DFT results

formula & case & method & remark & ΔE$_{TS}$ relative to the clean surface (gas-phase reference for both) [eV] \\
\hline
reaction Ti(C6H6)2* → Ti(cyclo[CCHCHCHCHCH])(C6H6)* + H* on Si-terminated C54-TiSi2(111) precovered with 7.7 CH3 per nm² & supercell area of 1.82 nm² & r2SCAN+rVV10//rev-vdW-DF2 & the same calculation in rev-vdW-DF2 missed its lab check on clean surfaces' barriers; the surface itself rearranges; the layer rearranges into a higher form than its reference, and a lower one may exist; the barrier may be too low, as DFT didn't follow the whole path; it binds differently on the clean surface & 2.34 \\
HCOOH(ads) → COOH(ads) + H(ads) on Rh(111) at a F precoverage of 9.9 nm⁻² & supercell area of 1.01 nm² & r2SCAN+rVV10//rev-vdW-DF2 & the same calculation in rev-vdW-DF2 missed its lab check on clean surfaces' barriers; the barrier may be too high, as the path starts above the reactants' lowest state; the slab's lower magnetic state isn't used; the clean surface's value is doubtful & -0.06 \\
Ru(CO)$_4$(ads) → Ru(CO)$_3$(ads) + CO(ads) on H-covered Ru(0001), initial H coverage 9.8 atoms nm⁻² & supercell area of 1.02 nm² & optB88-vdW//rev-vdW-DF2 & the same calculation in rev-vdW-DF2 missed its lab check on clean surfaces' barriers; the clean surface's value is doubtful & 0.54 \\
dissociation of adsorbed MoCl$_4$ into adsorbed MoCl$_3$ and Cl on NH-precovered Mo(321) (12.6 NH per nm²) & supercell area of 1.11 nm² & r2SCAN+rVV10//rev-vdW-DF2 & the same calculation in rev-vdW-DF2 missed its lab check on clean surfaces' barriers & 2.24 \\
the reaction Si3H8* → SiH3SiH2SiH2* + H* on Si-terminated tetragonal WSi2(112) precovered with 6.4 Br per nm² & 1.24 nm² cell & RPBE//rev-vdW-DF2 & the layer has a lower arrangement that the search missed; the surface itself rearranges; the layer rearranges into a higher form than its reference, and a lower one may exist; the saddle is mainly another motion than the bond's breaking; it binds differently on the clean surface & 1.62 \\
the reaction Ni(CO)4* → Ni(CO)3* + CO* on Al/Ni-terminated NiAl(110) precovered with 4.3 CO per nm² & 0.94 nm² cell & optB88-vdW//rev-vdW-DF2 & the same calculation in rev-vdW-DF2 missed its lab check on clean surfaces' barriers; the clean surface was searched harder than the layer; the clean surface's value is doubtful & 0.28 \\
Si$_2$Cl$_6$* → SiCl$_2$SiCl$_3$* + Cl* on CoSi$_2$(111), Si-terminated, 0.7 iPr-DAD nm⁻² precoverage & 1.49 nm² cell, iPr-dad: 1,4-diisopropyl-1,4-diazabutadiene & optB88-vdW//rev-vdW-DF2 & the same calculation in rev-vdW-DF2 missed its lab check on clean surfaces' barriers; the clean surface's cell may differ in width & -0.31 \\
surface reaction SiH$_3$Cl_ad → SiH$_2$Cl_ad + H_ad on Si-terminated MoSi$_2$(112) (tetragonal phase) in the presence of 6.5 coadsorbed Br per nm² & supercell area of 1.24 nm² & r2SCAN+rVV10//rev-vdW-DF2 & the same calculation in rev-vdW-DF2 missed its lab check on clean surfaces' barriers; the layer has a lower arrangement that the search missed; the barrier may be too high, as the path starts above the reactants' lowest state; the surface itself rearranges; the layer rearranges into a higher form than its reference, and a lower one may exist; it binds differently on the clean surface & 0.53 \\
TaBr$_5$* → TaBr$_4$* + Br* elementary reaction on Al-terminated Al$_3$Ta ((110) facet) with an Br precoverage of 7.2 per nm² & supercell area of 1.4 nm² & RPBE//rev-vdW-DF2 & the layer has a lower arrangement that the search missed; the surface itself rearranges; the layer rearranges into a higher form than its reference, and a lower one may exist; may include a further rebuilding of the surface; only an estimate, as no saddle converged; it binds differently on the clean surface & 2.41 \\
the reaction RuCl2(CO)3* + H* → RuCl(CO)3* + HCl* on Al-terminated RuAl(100) precovered with 13.0 H per nm² & 1.07 nm² cell & optB88-vdW//rev-vdW-DF2 & the same calculation in rev-vdW-DF2 missed its lab check on clean surfaces' barriers; only an estimate, as no saddle converged; the clean surface's value is doubtful & 0.07 \\
surface reaction SiI$_3$* → SiI$_2$* + I* on nickel-terminated δ-Ni$_2$Si(100) (axes b < a < c) precovered with 13.4 silicon atoms/nm² & supercell area of 1.05 nm² & rev-vdW-DF2 & this method missed its lab check on clean surfaces' barriers; the surface itself rearranges; the clean surface's value is doubtful & 1.76 \\
the reaction SiH2I2* → SiH2I* + I* on Si-terminated TaSi2(10-12) precovered with 7.9 Br per nm² & 1.53 nm² cell & r2SCAN+rVV10//rev-vdW-DF2 & the same calculation in rev-vdW-DF2 missed its lab check on clean surfaces' barriers; the layer has a lower arrangement that the search missed; the surface itself rearranges; the layer rearranges into a higher form than its reference, and a lower one may exist; may include a further rebuilding of the surface; only an estimate, as no saddle converged; it binds differently on the clean surface & 3.43 \\
the reaction Cu(dmap)2* → Cu(dmap)* + dmap* on Al-terminated θ-CuAl2(001) precovered with 3.8 CH3 per nm² & 1.83 nm² cell, dmap: 1-dimethylamino-2-propoxide & r2SCAN+rVV10//rev-vdW-DF2 & the same calculation in rev-vdW-DF2 missed its lab check on clean surfaces' barriers; the saddle has no imaginary mode on a rigid slab; the surface itself rearranges; the layer rearranges into a higher form than its reference, and a lower one may exist; the search may have missed a lower arrangement of the layer; the clean surface was searched harder than the layer; the clean surface's value is doubtful & -0.05 \\
adsorbed Si$_3$H$_8$ reacting with adsorbed I to give adsorbed SiH$_3$SiH$_2$SiH$_2$ plus adsorbed HI on the Si-terminated (110) surface of Mo$_3$Si precovered with 5.9 I per nm² & supercell area of 1.35 nm² & optB88-vdW//rev-vdW-DF2 & the same calculation in rev-vdW-DF2 missed its lab check on clean surfaces' barriers; the layer rearranges into a higher form than its reference, and a lower one may exist; it binds differently on the clean surface & 3.51 \\
the reaction H2* → 2 H* on Al-terminated Al3Ti(110) precovered with 21.4 H per nm² & 1.4 nm² cell & RPBE//rev-vdW-DF2 & the barrier may be too high, as the path starts above the reactants' lowest state; the layer rearranges into a higher form than its reference, and a lower one may exist; DFT didn't follow the whole path; the clean surface's value is doubtful; it binds differently on the clean surface & 1.16 \\
the reaction CO2* → CO* + O* on Ir(211) precovered with 9.1 O per nm² & 1.09 nm² cell & RPBE//rev-vdW-DF2 & the layer has a lower arrangement that the search missed; the layer rearranges into a higher form than its reference, and a lower one may exist; the search may have missed a lower arrangement of the layer; it binds differently on the clean surface & 1.77 \\